DFT results

[r2SCAN meta-GGA] (001) B₃V surface (C2/m), 5.5 Å thick film: density of states within about 0.2 eV of the Fermi energy = 0.167 states/eV per atom
[rMS-RPBEl] Al₁₂Cr, slab model of the (001) surface, around 8 angstroms thick, outermost aluminum swapped out for gallium (remark: doubtful): density of states within about 0.2 eV of the Fermi energy = 0.347 states/eV per atom, maximum spin magnetic moment on a single atom = 1.657 Bohr magnetons
[DFT (PBEsol)] RhZn, (110) film, about 10 Å thick, with Ag for the outermost Rh: density of states within about 0.2 eV of the Fermi energy = 0.437 states/eV per atom
[DFT (PBEsol)] (112̄0) CuNi₅ surface (P6̄m2), 3.7 Å thick film: density of states within about 0.2 eV of the Fermi energy = 1.491 states/eV per atom, spin polarisation near the Fermi level = -72.69 %, maximum spin magnetic moment on a single atom = 0.819 Bohr magnetons
[HSE06 hybrid DFT] (101) Au₂InZr₃ surface (P4/mmm), 12.0 Å thick film: density of states within about 0.2 eV of the Fermi energy = 0.765 states/eV per atom
[HSE06 hybrid DFT] MnRh2Ga (Fm-3m), (110) surface, 10.6 Å film: density of states within about 0.2 eV of the Fermi energy = 0.248 states/eV per atom, spin polarisation near the Fermi level = -8.61 %, maximum spin magnetic moment on a single atom = 4.415 Bohr magnetons
[BLYP] Mg2Ni4C (I41/amd), (001) surface, 11.2 Å film: density of states within about 0.2 eV of the Fermi energy = 0.723 states/eV per atom
[DFT (PBEsol)] (110) Co₂Ga₃V surface (P4/mmm), 5.9 Å thick film (remark: doubtful): density of states within about 0.2 eV of the Fermi energy = 0.842 states/eV per atom, spin polarisation near the Fermi level = -10.04 %, maximum spin magnetic moment on a single atom = 1.089 Bohr magnetons
[r2SCAN+rVV10] (001) Ni₃Rh₂ surface (Immm), 6.4 Å thick film: density of states within about 0.2 eV of the Fermi energy = 1.088 states/eV per atom, spin polarisation near the Fermi level = -64.41 %, maximum spin magnetic moment on a single atom = 1.123 Bohr magnetons
[r2SCAN+SOC] (110) NbPt₅V₄ surface (P4/mmm), 7.6 Å thick film: density of states within about 0.2 eV of the Fermi energy = 1.122 states/eV per atom
[DFT (PBEsol)] CdCe₂Pd₂ (P4/mbm): density of states within about 0.2 eV of the Fermi energy = 2.826 states/eV per atom, spin polarisation near the Fermi level = 54.62 %, maximum spin magnetic moment on a single atom = 0.478 Bohr magnetons
[r2SCAN meta-GGA] (112̄0) ζ-C₃V₄ surface, 5.8 Å thick film: density of states within about 0.2 eV of the Fermi energy = 0.699 states/eV per atom
[TM] Sc2TiB6 (P6/mmm), (10-10) surface, 9.3 Å film: density of states within about 0.2 eV of the Fermi energy = 0.305 states/eV per atom
[HSE06 hybrid DFT] (101̄1) Co₆V₇ surface (R3̄m), 8.0 Å thick film: density of states within about 0.2 eV of the Fermi energy = 0.808 states/eV per atom
[HLE17] Ag₃Au₃In₂ (P3m1) (remark: doubtful): density of states within about 0.2 eV of the Fermi energy = 0.307 states/eV per atom
[r2SCAN meta-GGA] CCaFe (P4/nmm): density of states within about 0.2 eV of the Fermi energy = 0.552 states/eV per atom
[DFT (PBEsol)] (110) FeMn₂Ni₂Pd surface (P4mm), 3.9 Å thick film: density of states within about 0.2 eV of the Fermi energy = 0.772 states/eV per atom, maximum spin magnetic moment on a single atom = 3.863 Bohr magnetons
[HISS] ScSe₂Y (P3̄m1): density of states within about 0.2 eV of the Fermi energy = 0.438 states/eV per atom, Fermi-surface average of v_F = 5.090 10⁵ m/s
[DFT-LDA] (100) BiHfMg surface (P4/nmm), 8.7 Å thick film: density of states within about 0.2 eV of the Fermi energy = 0.394 states/eV per atom
[TM] GaMg₂PtSr, slab model of the (100) surface, thickness: approx. 9 Å: density of states within about 0.2 eV of the Fermi energy = 0.554 states/eV per atom
[HSE06 hybrid DFT] (110) Ag₈MgSn₂ surface (C2/m), 7.9 Å thick film: density of states within about 0.2 eV of the Fermi energy = 0.350 states/eV per atom
[DFT (PBEsol)] (100) Ce₂PbPd₂ surface (P4/mbm), 3.9 Å thick film: density of states within about 0.2 eV of the Fermi energy = 5.080 states/eV per atom
[DFT (PBEsol)] (100) Fe₄Ir₅V₄ surface (I4/m), 9.4 Å thick film (remark: doubtful): density of states within about 0.2 eV of the Fermi energy = 0.991 states/eV per atom, spin polarisation near the Fermi level = -17.96 %, maximum spin magnetic moment on a single atom = 2.287 Bohr magnetons
[r2SCAN meta-GGA] YbPtGe (Pnma), (010) surface, 6.5 Å film (remark: doubtful): density of states within about 0.2 eV of the Fermi energy = 2.076 states/eV per atom
[HSEsol+SOC] AlO₄Sr₂ (I4/mmm): density of states within about 0.2 eV of the Fermi energy = 0.810 states/eV per atom
[EV93] La6AlSb2, (10-10) film, about 7 Å thick (on the ordered crystal's own axes): density of states within about 0.2 eV of the Fermi energy = 1.631 states/eV per atom
[rMS-RPBEl] (0001) AgPt₈ surface (P3̄1m), 13.6 Å thick film (remark: doubtful): density of states within about 0.2 eV of the Fermi energy = 1.565 states/eV per atom
[r2SCAN+SOC] B₂Pt₃ (R3̄c): density of states within about 0.2 eV of the Fermi energy = 0.132 states/eV per atom
[MS-B86bl] Ir₂Pt (I4/mmm): density of states within about 0.2 eV of the Fermi energy = 1.191 states/eV per atom, Fermi-surface average of v_F = 4.914 10⁵ m/s
[HSE12] (110) FePt₅Zn₄ surface (P4/mmm), 7.9 Å thick film: density of states within about 0.2 eV of the Fermi energy = 0.203 states/eV per atom, spin polarisation near the Fermi level = -5.02 %, maximum spin magnetic moment on a single atom = 3.582 Bohr magnetons
[HSE06 hybrid DFT] AuGeLa, slab model of the (112̄0) surface, roughly 9 angstroms thick, using the ordered phase's crystallographic axes, outermost gold atoms replaced by cadmium: density of states within about 0.2 eV of the Fermi energy = 0.808 states/eV per atom
[HSE12s] (100) Ga₂HfY₂ surface (P4/mbm), 10.9 Å thick film: density of states within about 0.2 eV of the Fermi energy = 0.831 states/eV per atom